Simulation summary

DFT-PBEsol gives CaMg$_5$Se$_6$ [#12] (pressurized to 4 GPa) a static ε$_r$ of 14.5.
DFT-r2SCAN gives IrPt$_2$Al$_2$ [#164] (pressurized to 20 GPa) a lowest optical phonon frequency at Γ (imaginary shown as negative) of 145.4 1/cm.
r2SCAN+D3(BJ) predicts that ordered AlI$_{0.5}$Br$_{0.5}$ [#12] (remark: without LO-TO splitting) has a top zone-centre optical mode of 497 1/cm.
DFT (LDA) predicts that CsAgTe [P-6m2] has a volume of 34.3 Å³ per atom.
DFT-PBEsol gives L12 TiAl$_3$ [#221] (uniaxially strained by +1% along [110], zero transverse strain) a lowest optical phonon frequency at Γ (imaginary shown as negative) of 256.1 1/cm.
DFT-HSE06 predicts that CdHg$_3$Zn$_2$Se$_6$ [#156] has a calculated E$_g$^dir of 0.592 eV.
r2SCAN+SOC predicts that HfW$_2$NbSi$_4$ [#6] has a calculated E$_{gap}$ of 0.00 eV.
PET-OMAD-S (machine-learned potential) predicts that ordered Mg$_{0.2}$Zn$_{0.8}$Se [#82] has a compression modulus of 58 GPa.
mBEEF predicts that CsLiS [R-3m] has a formation enthalpy of -1.17 eV atom⁻¹.
PET-OMat-S (machine-learned potential) predicts that wurtzite BN (biaxial ε$_∥$ = +0.5%, (11$\bar{2}$0) plane) has a strain energy of 0.950 meV atom⁻¹ and a mean biaxial stress (tension positive) of 4.902 GPa.
PET-MAD-S 1.6+D3(BJ) (machine-learned potential) gives ordered Ge$_{0.2}$Si$_{0.8}$C [#119] a lowest optical phonon frequency at Γ (imaginary shown as negative) of 186.6 1/cm, a mean phonon thermal conductivity κ$_{ph}$ at a temperature of 300 K of 222.8 W m-1 K-1, a 300 K lattice thermal conductivity (LTC) transverse to the c axis of 269.3 W m-1 K-1 and an average κ$_L$ at room temperature (isotopically pure) of 281.4 W m-1 K-1.
TM predicts that PdSi [#221] has a near-Fermi-level density of states (DOS, window half-width ≈ 0.2 eV) of 0.329 states/eV per atom and a ⟨v$_F$⟩ of 9.238 10⁵ m/s.
GAM gives Ta$_3$Pb [#123] a volume of 19.5 Å³ per atom.
DFT-PBEsol gives NaLi$_3$Sr$_2$Se$_4$ [#8] a lowest optical phonon frequency at Γ (imaginary shown as negative) of 71.04 1/cm, an ε$_∞$ (isotropic average) of 4.791 and a directionally averaged long-wavelength refractive index of 2.189.
optPBE-vdW predicts that TiTa$_2$NbC$_4$ [#25] has a formation enthalpy of -0.78 eV atom⁻¹.
PBEsol+DMFT predicts that ErFe2Si2 [I4/mmm] (+2% biaxial strain in the (001) plane) has a largest screened d-shell local moment in the paramagnetic phase of 0.318 μ_B, a maximum instantaneous local moment of a d shell of 1.702 μ_B and an effective mass enhancement of 1.384.
DFT-PBEsol predicts that TaPtAl [#216] has a volume of 18.1 Å³ per atom.
DFT-r2SCAN gives NiSi [#12] a near-Fermi-level density of states (DOS, window half-width ≈ 0.2 eV) of 0.381 states/eV per atom and a ⟨v$_F$⟩ of 8.109 10⁵ m/s.
DFT-PBEsol predicts that Mg$_3$PCl$_3$ [#6] has a Debye temperature Θ$_D$ from the average sound velocity of 222.6 K.
SCAN predicts that InAl$_2$P$_2$Sb [#119] has an effective mass of electrons of 0.37 m_0.
DFT (LDA) predicts that SnFBr [#12] (pressurized to 6 GPa) has a volume of 18.3 Å³ per atom.
DD-PBE0 predicts that MgZn5S4Se2 [P3m1] has a calculated E$_{gap}$ of 2.97 eV.
DFT-PBEsol predicts that Ga$_2$AlP$_2$Sb [#119] has a lowest optical phonon frequency at Γ (imaginary shown as negative) of 63.12 1/cm.
PET-OMAD-S (machine-learned potential) gives ramsdellite TiO$_2$ (remark: without LO-TO splitting) a top zone-centre optical mode of 843 1/cm. Experiment gives TiO2 (rutile, P42/mnm) a highest zone-centre phonon of 826 cm⁻¹ (Raman-active B2g mode).